DFT results

[rSCAN] KRbSr2Cl6 [Cmmm] (remark: doubtful: it includes the strain energy of another functional's geometry): formation energy referenced to the P4/mbm phases of RbSrCl3 and KSrCl3 = 0.556 meV/atom